First-principles data

1. orthorhombic zirconium monosilicide (No. 63), 0.2 at.% excess Zr: PBEsol + dilute-defect thermodynamics (remark: the same calculation in r2SCAN missed its lab check on diffusion in compounds; a lower path may exist) Ea,eff for V_Zr-mediated diffusion along [001] at 300 °C (formation + migration) 7.76 eV, Ea = E_f + Em for diffusion along [001] mediated by Si antisite-vacancy pairs at 300 °C, effective value 13.76 eV, c-axis effective activation energy for diffusion mediated by Zr interstitials at 300 °C, E_f + Em 7.19 eV
2. orthorhombic AlZr (No. 63), 0.2 at.% excess Zr: RPBE + dilute-defect thermodynamics (remark: the same calculation in r2SCAN missed its lab check on diffusion in compounds) Q_eff for Zr vacancy-mediated diffusion, ∥ b, 300 °C (E_f + Em) 5.35 eV, effective Arrhenius activation energy at 300 °C for interstitial diffusion of Al along [010], defect formation included 4.63 eV, effective Arrhenius activation energy at 300 °C for interstitial diffusion of Zr along [010], defect formation included 3.97 eV